In at the Σ9 symmetric tilt grain boundary with [1-10] tilt axis and (114) habit plane in fcc Cu, Cu substitutional site, 0.6 Å off the boundary plane, 1 solute/1.08 nm² by r2SCAN (remark: this method missed its lab check) => E_seg vs. substitutional solute in bulk Cu (E_seg < 0: segregation favored) 0.00 eV